DFT results

[r²SCAN] Pd7Ag (space group No. 225): interband ε2 (3 eV) = 9.0, interband ε2 (5 eV) = 5.0
[r²SCAN] AgMg3Se4 (space group No. 221): interband ε2 (0.5 eV) = 12, interband ε2 (0.75 eV) = 6.8, interband ε2 (1 eV) = 1.5, interband ε2 (1.25 eV) = 1.6, interband ε2 (1.5 eV) = 4.0, interband ε2 (2 eV) = 2.2
[r²SCAN] Sr2AuSn6 (space group No. 38): interband ε2 (3 eV) = 13, interband ε2 (5 eV) = 5.5
[r²SCAN] YAuZn2Al (space group No. 44): interband ε2 (0.5 eV) = 47, interband ε2 (0.75 eV) = 35, interband ε2 (1 eV) = 34, interband ε2 (1.25 eV) = 23, interband ε2 (1.5 eV) = 16, interband ε2 (2 eV) = 11
[r²SCAN] Ba3CaZn3 (space group No. 63): interband ε2 (0.5 eV) = 75, interband ε2 (0.75 eV) = 49, interband ε2 (1 eV) = 33, interband ε2 (1.25 eV) = 24, interband ε2 (1.5 eV) = 18, interband ε2 (2 eV) = 8.8
[r²SCAN] CaMg4Ga2 (space group No. 136): interband ε2 (0.5 eV) = 91, interband ε2 (0.75 eV) = 70, interband ε2 (1 eV) = 37, interband ε2 (1.25 eV) = 41, interband ε2 (1.5 eV) = 41, interband ε2 (2 eV) = 24
[r²SCAN] La5ScZn6 (space group No. 71): interband ε2 (0.5 eV) = 73, interband ε2 (0.75 eV) = 37, interband ε2 (1 eV) = 31, interband ε2 (1.25 eV) = 30, interband ε2 (1.5 eV) = 27, interband ε2 (2 eV) = 22
[r²SCAN] Rh2NbSn (space group I4/mmm): interband ε2 (0.5 eV) = 40, interband ε2 (0.75 eV) = 38, interband ε2 (1 eV) = 27, interband ε2 (1.25 eV) = 20, interband ε2 (1.5 eV) = 20, interband ε2 (2 eV) = 21
[r²SCAN] SrMg3Ag9 (space group C2/m): interband ε2 (3 eV) = 2.2, interband ε2 (5 eV) = 3.8
[r²SCAN] VNiRuIr (space group No. 47): interband ε2 (3 eV) = 30, interband ε2 (5 eV) = 7.0
[r²SCAN] NbRhAs2 (space group No. 62): interband ε2 (3 eV) = 18, interband ε2 (5 eV) = 13
[r²SCAN] Ti6IrC4 (space group No. 63): interband ε2 (0.5 eV) = 72, interband ε2 (0.75 eV) = 46, interband ε2 (1 eV) = 41, interband ε2 (1.25 eV) = 32, interband ε2 (1.5 eV) = 30, interband ε2 (2 eV) = 18
[r²SCAN] BaAu4Si2 (space group No. 65): interband ε2 (3 eV) = 12, interband ε2 (5 eV) = 5.7
[r²SCAN] Zr3Ni3Zn (space group No. 63): interband ε2 (0.5 eV) = 105, interband ε2 (0.75 eV) = 57, interband ε2 (1 eV) = 42, interband ε2 (1.25 eV) = 34, interband ε2 (1.5 eV) = 27, interband ε2 (2 eV) = 19
[r2SCAN+rVV10] La4NTeSe2 (space group No. 63): interband ε2 (0.5 eV) = 39, interband ε2 (0.75 eV) = 26, interband ε2 (1 eV) = 20, interband ε2 (1.25 eV) = 8.4, interband ε2 (1.5 eV) = 5.7, interband ε2 (2 eV) = 3.8
[r²SCAN] TiTa3Mn2 (space group No. 123): interband ε2 (3 eV) = 22, interband ε2 (5 eV) = 13
[r²SCAN] Ag5Sb4 (space group No. 139): interband ε2 (0.5 eV) = 57, interband ε2 (0.75 eV) = 49, interband ε2 (1 eV) = 50, interband ε2 (1.25 eV) = 41, interband ε2 (1.5 eV) = 32, interband ε2 (2 eV) = 22
[r²SCAN] Ru2ZnSb (space group No. 225): interband ε2 (3 eV) = 12, interband ε2 (5 eV) = 6.0
[r²SCAN] Sc2CuAl3 (space group No. 166): interband ε2 (3 eV) = 11, interband ε2 (5 eV) = 13
[r²SCAN] Ti2Rh5Ir (space group No. 55): interband ε2 (3 eV) = 29, interband ε2 (5 eV) = 6.7
[r²SCAN] CaGeP (space group No. 129): interband ε2 (0.5 eV) = 0.91, interband ε2 (0.75 eV) = 1.1, interband ε2 (1 eV) = 1.9, interband ε2 (1.25 eV) = 1.9, interband ε2 (1.5 eV) = 3.6, interband ε2 (2 eV) = 8.5
[r²SCAN] Nb4Ni2N (space group Fd-3m): interband ε2 (0.5 eV) = 72, interband ε2 (0.75 eV) = 61, interband ε2 (1 eV) = 50, interband ε2 (1.25 eV) = 39, interband ε2 (1.5 eV) = 32, interband ε2 (2 eV) = 25
[r2SCAN+rVV10] Bi8S3 (space group R-3m): interband ε2 (0.5 eV) = 40, interband ε2 (0.75 eV) = 28, interband ε2 (1 eV) = 22, interband ε2 (1.25 eV) = 20, interband ε2 (1.5 eV) = 18, interband ε2 (2 eV) = 24
[r²SCAN] TmAuAl (space group No. 62): interband ε2 (0.5 eV) = 50, interband ε2 (0.75 eV) = 35, interband ε2 (1 eV) = 35, interband ε2 (1.25 eV) = 28, interband ε2 (1.5 eV) = 23, interband ε2 (2 eV) = 18